Simulation summary

CaCl2-type PtO2 (1 1 0), 12.7 Å thick film
functional: BLYP
remark: doubtful: it includes the strain energy of another functional's geometry
surface energy γ: 1.0 J/m2

HfIr2In [I4/mmm], (100) surface, 4.3 Å film
functional: r2SCAN+D3(BJ)+SOC
remark: doubtful: it includes the strain energy of another functional's geometry
surface energy γ: 2.4 J/m2